DFT results

* SiO$_{2}$ (zeolite framework type AFI, T = 355 K, P = 1 bar), SF6 alone: VASP (PBE-D3) Q$_{st}$ 38.6 kJ mol⁻¹, intracrystalline diffusion barrier 0.753 RT